Computed values

MACE-MPA-0 (machine-learned potential) gives Al2Ga3As2Sb3(100) (I-4m2, #119) (6.3 Å film) (remark: doubtful: the cells may differ in a second way, such as a distortion that only some of them made, so their differences needn't come from the stated change) a surface energy of 0.48 J/m². GAM gives GaNi4Pt4(110) (I4/mmm, #139) (11.1 Å film) a net magnetic moment of 0.36 μB per atom. MGGAC gives the (11-20) surface of BaPdNiGa (R3m) (6.4 Å film) a work function of 3.03 eV. r2SCAN gives B3Sb2As (P3m1) a lattice constant a of 3.615 Å and a lattice constant c of 8.854 Å. HSE06 predicts that Au substituting for Pt (14-fold site) in Mg4Pt3 (R-3m) (1 in 12) has a density of states within about 0.4 eV of the Fermi level of 0.285 states/eV per atom. PET-OMat-S (machine-learned potential) gives the (010) surface of InAl3Sb4 (Cm) (11.1 Å film) a surface energy of 0.48 J/m². PBEsol predicts that Fe2MnF8(101) (I-42m, #121) (13.0 Å film) (remark: not the ground state) has a surface energy of 0.29 J/m². r2SCAN predicts that Al6Ni5Ru(010) (Cmmm, #65) (6.1 Å film) has a mean distance to the nearest neighbour of 2.455 Å, a distance between the film's outermost nuclei of 4.256 Å and a shortest distance between two atoms of 2.403 Å. HSE06 gives the point defect Lu_Ra in PtSrRa2O6 (Fm-3m, #225) (1 in 8) (remark: doubtful: the cell isn't fully relaxed) a density of states within about 0.4 eV of the Fermi level of 0.467 states/eV per atom. MACE-MPA-0 (machine-learned potential) gives W3IrZrHf (R3m, #160) an elastic Debye temperature of 305.2 K. PBEsol+DMFT predicts that a (001) slab of Mn4GeS8 (about 14 Å thick (on the ordered crystal's own axes), with O for the outermost S) has a calculated band gap of 0.00 eV. r2SCAN predicts that SrAs2SeS3 (P1) has a bulk modulus of 21 GPa. DD-r2SCANH predicts that the neutral point defect V_O (4-fold site) in NaO2Br (P21/c, #14) (32-atom cell) has a calculated widest gap near the Fermi level of 5.034 eV and a calculated gap between filled and empty levels of 5.034 eV. vdW-DF2 predicts that PtPdGe2S8 (C2/m, #12) (remark: doubtful: it includes the strain energy of another functional's geometry) has an energy of mixing from PdGeS4 and PtGeS4 in the P2/m structure of -0.198 meV/atom. rVV10 predicts that AsNbO4 (P-1) has a mean electron effective mass of 2.60 electron masses. PBEsol gives the neutral point defect Mg_i in Sc2La5Mg (I4mm, #107) (32-atom cell) a largest shift of a host atom of 1.291 Å. PBE0 predicts that Zr2SO3I4 (P1, #1) (remark: doubtful: it includes the strain energy of another functional's geometry) has an energy of mixing from ZrS2I2 and ZrO2I2 in the P-1 structure of -33.97 meV/atom. r2SCAN predicts that CoSiGe (F-43m, #216) has a bulk modulus of 160 GPa. PET-OMAD-S (machine-learned potential) predicts that Pd3La3CdLi2 (Amm2, #38) has a volume of 22.0 Å³ per atom. r2SCAN gives a (001) film of Mg5TiIr6 (about 13 Å thick ({110} on the underlying cubic axes)) a density of states within about 0.2 eV of the Fermi level of 0.437 states/eV per atom. LDA gives CdPb3S2Se2 (R-3m, #166) a calculated smallest direct gap of 0.495 eV. optB88-vdW predicts that WNbSSe3 (Pmn21, #31) has a density of states within about 0.4 eV of the Fermi level of 0.448 states/eV per atom. HSE06 gives the point defect As_Ge (site 1 of 5) in Sn4Si4C3Ge5 (P1, #1) (1 in 10) a substitution energy of -0.11 eV. AM05 gives the point defect In_Zn in ZnCdS2 (I-4m2, #119) (1 in 8) (remark: doubtful: it includes the strain energy of another functional's geometry) a substitution energy of 1.08 eV. r2SCAN gives CuNiLa2O6 (R-3, #148) a formation energy of -2.37 eV per atom. HSE06 predicts that Sc5GeTe4(110) (I4/m, #87) (12.9 Å film) has a density of states within about 0.2 eV of the Fermi level of 0.495 states/eV per atom. HSE06 gives Cu3Ni2Ru2(11-20) (R3m, #160) (3.9 Å film) a density of states within about 0.2 eV of the Fermi level of 0.329 states/eV per atom and a spin polarisation near the Fermi level of -25.17 %. mBEEF gives a (001) slab of InAgAu (about 9 Å thick) a work function of 4.65 eV. PET-MAD-S 1.6 (machine-learned potential) gives GaInMg4Rh6 (I4/mmm, #139) a volume of 14.8 Å³ per atom. r2SCAN predicts that the point defect Cr_Ge in chalcopyrite CdGeAs2 (I-42d, #122) (25% Cr) has a lattice constant a of 5.959 Å, a lattice constant c of 11.31 Å, a mean distance from the doped site to its 4 nearest neighbours of 2.392 Å and a change in volume per atom of -0.809 %. PBEsol predicts that Ga6CuPd5 (Cmmm, #65) (remark: without LO-TO splitting) has a highest zone-center phonon frequency of 198 cm⁻¹. HSE06 gives MgLa4Ag2Zn (C2/m) a volume of 28.9 Å³ per atom.